DFT results

1. 6H-SiC (space group P63mc), initial symmetry P63mc: SevenNet-0 (machine-learned potential) energy relative to the R3m phase -663.2 meV atom⁻¹